HoRh₂P₂ (No. 129), (112) surface plane; r²SCAN; WF 4.34 eV
ScSi (No. 62), (210) surface plane; r²SCAN; WF 4.14 eV